Simulation summary

ZnCdSb2O7 (Imma) by MACE-MPA-0 (machine-learned potential) → B$_{0}$ 147 GPa
La$_{2}$FeSiO$_{6}$ (P4/mmm) by MACE-MPA-0 (machine-learned potential) → B$_{0}$ 172 GPa
4H-SnS2 (P63mc) by DFT (LDA) → B$_{0}$ 42 GPa; vs experimental value: SnS2 (berndtite, P-3m1): bulk modulus = 29 GPa (single crystal, linear P-V fit to 5 GPa, static compression)
Ge$_{4}$C (C2/m) by GFN1-xTB (tight binding) → B$_{0}$ 87 GPa